Simulation summary

We ran r²SCAN on the Ti-Mo-Cr compound Ti<sub>2</sub>MoCr in Pmma, no. 51 and found that its formation energy is -0.02 eV per atom.